r2SCAN run on InGaZnO4 in a low-density amorphous state at 5.53 g/cm³, O atom (bonded to 3 In; 3.48 Å from the defect) at interstitial H (charge -1; as a hydroxyl; nearest metals In at 2.6 Å, Ga at 2.6 Å, Ga at 3.1 Å, In at 3.3 Å and Ga at 3.4 Å) (remark: not checked against measurements; a learned potential made the glass; metals trap two of the electrons, and in HSE06 such forms are almost never as stable as charge +1; without the cell's charged background, about 0.2 eV higher per unit of positive charge; with the core hole its sign may differ) finished: initial-state ΔBE(O 1s) vs. the O mean in the defect-free film = -0.45 eV, ΔEB(O 1s, initial state) with respect to the same site in the defect-free cell = 0.19 eV